With PBEsol ΔSCF on r²SCAN+rVV10 geometries, we obtain for an F atom (bonded to Si) of intact adsorbed SiF4 on clean surface of InGaZnO<sub>4</sub> in the amorphous phase (adsorbed at a surface density of 0.86 × 10¹⁴ per cm²) (remark: its lab check passed, but had no case like this; one small patch, and a learned potential made the glass) an E<sub>B</sub>(F 1s) (adsorbate-free surface E<sub>vac</sub> = 0, calibrated to one experimental line) of 690.89 eV.